DFT results

| formula | symmetry | theory | density [g/cm³] | mean distance to the nearest neighbour [Å] | lattice constant a [Å] | lattice constant b [Å] | lattice constant c [Å] | β of the conventional cell [°] |
|---|---|---|---|---|---|---|---|---|
| Zr₂SnGeSi₂N₈ | Pm | DFT-PBE | 4.615 | 1.854 | 8.022 | 3.213 | 8.314 | 114.5 |